Computed values

Crystal; Space group; Method; Result
C₄HfZr₃; #221; DFT (r2SCAN); "electron phonon coupling lambda 0.18; three lowest branches share of lambda 9 %; superconducting temperature 0.00 K; superconducting temperature anisotropic 0.00 K; Sommerfeld coefficient with phonon enhancement 2.6 mJ/(K² mol of formula units); states of both spins at Fermi level 0.12 per eV per atom"
LaOsSi₃; #107; DFT (r2SCAN); "electron phonon coupling lambda 0.53; three lowest branches share of lambda 22 %; superconducting temperature 2.0 K; superconducting temperature anisotropic 2.4 K; superconducting temperature by McMillan's formula 2.2 K; superconducting temperature by Allen and Dynes formula 2.3 K"
Co₃Ga₁₆Y₄; #123; DFT (r2SCAN); "electron phonon coupling lambda 0.16; three lowest branches share of lambda 8 %; superconducting temperature 0.00 K; superconducting temperature anisotropic 0.00 K; Sommerfeld coefficient with phonon enhancement 9.4 mJ/(K² mol of formula units); states of both spins at Fermi level 0.15 per eV per atom"
TbNiC2; Amm2; DFT (r2SCAN); "electron phonon coupling lambda 0.55; three lowest branches share of lambda 42 %; superconducting temperature without 4f moments 2.6 K; superconducting temperature anisotropic without 4f moments 2.6 K; superconducting temperature by McMillan's formula without 4f moments 3.2 K; superconducting temperature by Allen and Dynes formula without 4f moments 3.3 K"
Tl₃Tm; #221; DFT (r2SCAN); "electron phonon coupling lambda 0.66; three lowest branches share of lambda 35 %; superconducting temperature without 4f moments 1.5 K; superconducting temperature anisotropic without 4f moments 1.6 K; superconducting temperature by McMillan's formula without 4f moments 1.7 K; superconducting temperature by Allen and Dynes formula without 4f moments 1.7 K"
AgPd₂Zn; #123; DFT (r2SCAN); "electron phonon coupling lambda 0.11; three lowest branches share of lambda 41 %; superconducting temperature 0.00 K; superconducting temperature anisotropic 0.00 K; Sommerfeld coefficient with phonon enhancement 2.4 mJ/(K² mol of formula units); states of both spins at Fermi level 0.23 per eV per atom"
ordered ScSe₀.₂S₀.₈; #166; DFT (r2SCAN); "electron phonon coupling lambda 0.84; three lowest branches share of lambda 33 %; superconducting temperature 7.9 K; superconducting temperature anisotropic 8.3 K; superconducting temperature by McMillan's formula 8.2 K; superconducting temperature by Allen and Dynes formula 8.5 K"
As₂Sc₃Te; #139; DFT (r2SCAN); "electron phonon coupling lambda 0.23; three lowest branches share of lambda 16 %; superconducting temperature 0.00 K; superconducting temperature anisotropic 0.00 K; Sommerfeld coefficient with phonon enhancement 5.5 mJ/(K² mol of formula units); states of both spins at Fermi level 0.31 per eV per atom"